[GGA-PBEsol] (101)-oriented tetragonal SrNi2Si2 surface (I4/mmm, no. 139), thickness t = 7.5 Å: work function φ = 4.32 eV
[r²SCAN-L] tetragonal Rb2WClBr5 (I4mm, no. 107), I_Br (site 1 of 2), sublattice concentration 1/20: density of states within about 0.4 eV of the Fermi energy = 0.836 states/eV per atom
[HSE] orthorhombic MoRuRhCo (Pmm2, no. 25): calculated bandgap energy = 0.00 eV
[SCAN+rVV10] CdZn4Te5 (Cm), (010) surface, 8.7 Å film: electron affinity = 3.49 eV
[r²SCAN] hexagonal Ta7NbN8 (P-6m2, no. 187): formation energy = -1.25 eV atom⁻¹
[r²SCAN] (110)-oriented orthorhombic Ni5Ge surface (Cmme, no. 67), thickness t = 4.0 Å: density of states within about 0.2 eV of the Fermi energy = 1.119 states/eV per atom, spin polarization near EF = -58.85 %, largest on-site spin moment = 0.829 Bohr magnetons
[r²SCAN+SOC] (100)-oriented orthorhombic WPt3 surface (Pmmn, no. 59), thickness t = 4.5 Å: surface formation energy = 1.91 J m⁻²
[HSE] (100)-oriented orthorhombic LaFe2AlO6 surface (Imm2, no. 44), thickness t = 11.1 Å: surface formation energy = 1.05 J m⁻²
[HSE12s] Ti5Pd (P4/mmm), (110) surface, 8.2 Å film: density of states within about 0.2 eV of the Fermi energy = 0.703 states/eV per atom
[r²SCAN] (010)-oriented monoclinic Na2UO3 surface (C2/m, no. 12), thickness t = 10.2 Å: largest on-site spin moment = 1.611 Bohr magnetons
[BEEF-vdW] trigonal Ta4Nb4CN3 (P3m1, no. 156), V_N^{0} (site 2 of 3), supercell of 48 atoms: density of states within about 0.4 eV of the Fermi energy = 0.498 states/eV per atom
[optB88-vdW] tetragonal TaMoN (P4/nmm, no. 129): density of states within about 0.4 eV of the Fermi energy = 0.296 states/eV per atom
[DFT-LDA] Ga2Al4P3Sb3 (P-4m2): calculated widest DOS gap near the Fermi level EF = 0.412 eV, calculated energy of the lowest unoccupied state relative to the highest occupied state = 0.412 eV
[GGA-PBEsol] orthorhombic Hf3TaNi2 (Fmm2, no. 42), V_Hf^{0} (next to 7 Hf, 4 Ni and 4 Ta), 36-atom supercell, referenced to the pure elements: E_form = 2.20 eV
[r²SCAN] triclinic MgSc2VO6 (P1, no. 1), v_O^{0} (site 1 of 6), supercell of 30 atoms (remark: doubtful): calculated widest DOS gap near the Fermi level EF = 1.759 eV
[vdW-DF2] Na3Bi (P-3c1) (remark: doubtful: it includes the strain energy of another functional's geometry): formation energy = -0.46 eV atom⁻¹ [observed: Na3Bi (P63/mmc): formation enthalpy = -190.5 kJ/mol]
[HSE] (001)-oriented tetragonal Ca4Mg surface (P-421c, no. 114), thickness t = 15.4 Å: work function φ = 2.80 eV
[HSE] (10-10)-oriented rhombohedral Ba2BiI surface (R-3m, no. 166), thickness t = 13.1 Å (remark: doubtful: it includes the strain energy of another functional's geometry): surface formation energy = 0.60 J m⁻²
[r²SCAN] Sc2V2Ge2N (I4/mmm): density of states within about 0.4 eV of the Fermi energy = 0.777 states/eV per atom
[HISS] (110)-oriented cubic MgRuNiGa surface (F-43m, no. 216), thickness t = 6.3 Å: work function φ = 4.40 eV
[GGA-PBEsol] (110)-oriented orthorhombic HfSnS3Se surface (Imm2, no. 44), thickness t = 15.6 Å: electron affinity = 5.41 eV
[HSE] TaW3MoN5 (P3m1), O substituting for N (site 1 of 5), 1 in 20: density of states within about 0.4 eV of the Fermi energy = 0.298 states/eV per atom
[r²SCAN+D3(BJ)] tetragonal CsZn4P2As (P4/mmm, no. 123), V_P^{0}, supercell of 32 atoms: largest on-site spin moment = 0.070 Bohr magnetons
[PET-OMat-S (machine-learned potential)] monoclinic Mg2Cr2O7 (C2/m, no. 12): Hill-averaged shear modulus GH = 49.02 GPa, aggregate Young's modulus Y (VRH) = 127.8 GPa, Poisson's ratio (Voigt–Reuss–Hill average) = 0.303, vL (polycrystal) = 7.266 km/s, transverse sound velocity vt of the polycrystalline aggregate = 3.862 km/s, Debye temperature from elastic wave velocities = 558.8 K
[HSE12] half-Heusler TiPtGe (F-43m), Ru substituting for Ti, 1 in 8: net μ_spin per cell = 4 Bohr magnetons, largest on-site spin moment = 2.686 Bohr magnetons
[r²SCAN+D3(BJ)] (100)-oriented monoclinic K2MgGeS4 surface (C2, no. 5), thickness t = 3.5 Å: electron affinity = 3.19 eV
[HSE] HfPd6Al (P4/mmm), Ag substituting for Pd (next to 4 Hf and 8 Pd), 1 in 24 (remark: doubtful): density of states within about 0.4 eV of the Fermi energy = 0.179 states/eV per atom
[DFT-LDA] Au3Ag3Al2 (P-62m), neutral O interstitial, 24-atom cell, from the pure elements (remark: doubtful: it includes the strain energy of another functional's geometry): E_form = -2.36 eV
[SevenNet-l3i5 (machine-learned potential)] tetragonal Pt2Co2SiGe (P4mm, no. 99): formation energy = -0.45 eV atom⁻¹
[r²SCAN] (100)-oriented tetragonal Na5HCl4 surface (I4/mmm, no. 139), thickness t = 3.9 Å: ionisation energy = 5.58 eV
[EAM (force field)] (110)-oriented tetragonal CoPtCu2 surface (P4mm, no. 99), thickness t = 7.5 Å: surface formation energy = 2.12 J m⁻²
[r²SCAN] (010)-oriented orthorhombic SrO3 surface (Aea2, no. 41), thickness t = 12.9 Å: surface formation energy = 0.58 J m⁻²